Computed values

At the r²SCAN level, Ti₃NiIr₂In₂Al (Amm2) shows a reflectance at 450 nm of 54 %, a reflectance at 550 nm of 53 %, a reflectance at 633 nm of 57 % and a reflectance at 650 nm of 58 %.
According to r²SCAN, Co4ZnGa5 (P4/mmm) has a reflectance at 450 nm of 54 %, a reflectance at 550 nm of 55 %, a reflectance at 633 nm of 54 % and a reflectance at 650 nm of 55 %.
According to r²SCAN, Ni₃RhSe₄ (P4̄3m) has a reflectance at 450 nm of 49 %, a reflectance at 550 nm of 52 %, a reflectance at 633 nm of 59 % and a reflectance at 650 nm of 59 %.
At the r2SCAN+rVV10 level, Li(O₂)₄ (R3̄m) shows a reflectance at 450 nm of 14 %, a reflectance at 550 nm of 8 %, a reflectance at 633 nm of 4 % and a reflectance at 650 nm of 3 %.
At the r²SCAN level, Ca₂Au₃Al₄Si (P4̄m2) shows a reflectance at 450 nm of 51 %, a reflectance at 550 nm of 54 %, a reflectance at 633 nm of 60 % and a reflectance at 650 nm of 59 %.
At the r²SCAN level, Fe₂NiIr (I4/mmm) shows a reflectance at 450 nm of 68 %, a reflectance at 550 nm of 67 %, a reflectance at 633 nm of 67 % and a reflectance at 650 nm of 66 %.
According to r²SCAN, Pd₂Ag (I4/mmm) has a reflectance at 450 nm of 55 %, a reflectance at 550 nm of 62 %, a reflectance at 633 nm of 65 % and a reflectance at 650 nm of 66 %.
According to r²SCAN, LiAcIr₂Ga₂ (P3̄m1) has a reflectance at 450 nm of 60 %, a reflectance at 550 nm of 63 %, a reflectance at 633 nm of 66 % and a reflectance at 650 nm of 66 %.
According to r²SCAN, ordered Mg₀.₈Zn₀.₂Pd (P4/mmm) has a reflectance at 450 nm of 51 %, a reflectance at 550 nm of 61 %, a reflectance at 633 nm of 68 % and a reflectance at 650 nm of 69 %.
According to r2SCAN+rVV10, CaLa₃Sb₄ (Pm3̄m) has a reflectance at 450 nm of 34 %, a reflectance at 550 nm of 30 %, a reflectance at 633 nm of 29 % and a reflectance at 650 nm of 30 %.
According to r²SCAN, Y₅Sc₄Rh₄ (I4/m) has a reflectance at 450 nm of 50 %, a reflectance at 550 nm of 45 %, a reflectance at 633 nm of 50 % and a reflectance at 650 nm of 51 %.
At the r²SCAN level, CoPt₃ (Pmmm) shows a reflectance at 450 nm of 67 %, a reflectance at 550 nm of 70 %, a reflectance at 633 nm of 71 % and a reflectance at 650 nm of 71 %.
At the r²SCAN level, Pt₅ZnAs (P4/mmm) shows a reflectance at 450 nm of 66 %, a reflectance at 550 nm of 67 %, a reflectance at 633 nm of 68 % and a reflectance at 650 nm of 67 %.
According to r²SCAN, La₂PdSi₂ (C2/m) has a reflectance at 450 nm of 43 %, a reflectance at 550 nm of 46 %, a reflectance at 633 nm of 48 % and a reflectance at 650 nm of 48 %.
At the r²SCAN level, YCu6O8Br (Fm-3m) shows a reflectance at 450 nm of 27 %, a reflectance at 550 nm of 26 %, a reflectance at 633 nm of 28 % and a reflectance at 650 nm of 30 %.
According to r²SCAN, BaMg₂In (P4/nmm) has a reflectance at 450 nm of 56 %, a reflectance at 550 nm of 61 %, a reflectance at 633 nm of 66 % and a reflectance at 650 nm of 64 %.
According to r²SCAN, Sc₄Co₃Pd (P4/mmm) has a reflectance at 450 nm of 49 %, a reflectance at 550 nm of 42 %, a reflectance at 633 nm of 42 % and a reflectance at 650 nm of 43 %.
At the r²SCAN level, CrFe (P4/nmm) shows a reflectance at 450 nm of 55 %, a reflectance at 550 nm of 57 %, a reflectance at 633 nm of 58 % and a reflectance at 650 nm of 58 %.
At the r²SCAN level, Fe₃Co₂ (R3̄m) shows a reflectance at 450 nm of 51 %, a reflectance at 550 nm of 49 %, a reflectance at 633 nm of 53 % and a reflectance at 650 nm of 54 %.
At the r²SCAN level, Y₃ScNi₈ (R3m) shows a reflectance at 450 nm of 57 %, a reflectance at 550 nm of 62 %, a reflectance at 633 nm of 67 % and a reflectance at 650 nm of 67 %.
According to r²SCAN, CaScIn₂ (P4/mmm) has a reflectance at 450 nm of 53 %, a reflectance at 550 nm of 55 %, a reflectance at 633 nm of 52 % and a reflectance at 650 nm of 52 %.
At the r²SCAN level, Pd₃S (I4̄) shows a reflectance at 450 nm of 50 %, a reflectance at 550 nm of 52 %, a reflectance at 633 nm of 54 % and a reflectance at 650 nm of 55 %.
At the r²SCAN level, AuSc6Se3S2 (C2/m) shows a reflectance at 450 nm of 36 %, a reflectance at 550 nm of 47 %, a reflectance at 633 nm of 55 % and a reflectance at 650 nm of 57 %.
At the r²SCAN level, Nb₅Si₂As (I4/mcm) shows a reflectance at 450 nm of 47 %, a reflectance at 550 nm of 51 %, a reflectance at 633 nm of 52 % and a reflectance at 650 nm of 53 %.
At the r²SCAN level, Mn2Au (I4/mmm) shows a reflectance at 450 nm of 42 %, a reflectance at 550 nm of 47 %, a reflectance at 633 nm of 48 % and a reflectance at 650 nm of 47 %.
At the r²SCAN level, La₂FeRu₃ (R3̄m) shows a reflectance at 450 nm of 56 %, a reflectance at 550 nm of 59 %, a reflectance at 633 nm of 65 % and a reflectance at 650 nm of 65 %.
According to r²SCAN, LaScCu₂Sn₂ (P3̄m1) has a reflectance at 450 nm of 42 %, a reflectance at 550 nm of 46 %, a reflectance at 633 nm of 46 % and a reflectance at 650 nm of 46 %.
According to r²SCAN, TaRuRhIr (Pmmm) has a reflectance at 450 nm of 62 %, a reflectance at 550 nm of 58 %, a reflectance at 633 nm of 54 % and a reflectance at 650 nm of 53 %.
According to r2SCAN+rVV10, Cs₃Ag₂HgCl₉ (P3̄m1) has a reflectance at 450 nm of 5 %, a reflectance at 550 nm of 3 %, a reflectance at 633 nm of 3 % and a reflectance at 650 nm of 3 %.
According to r²SCAN, UCuP2 (I4/mmm) has a reflectance at 450 nm of 49 %, a reflectance at 550 nm of 50 %, a reflectance at 633 nm of 51 % and a reflectance at 650 nm of 52 %.
At the r²SCAN level, LaPd₃Al₂ (P6/mmm) shows a reflectance at 450 nm of 40 %, a reflectance at 550 nm of 57 %, a reflectance at 633 nm of 59 % and a reflectance at 650 nm of 59 %.
According to r²SCAN, Sc₃Ni₂Ag (P4/mmm) has a reflectance at 450 nm of 35 %, a reflectance at 550 nm of 34 %, a reflectance at 633 nm of 40 % and a reflectance at 650 nm of 43 %.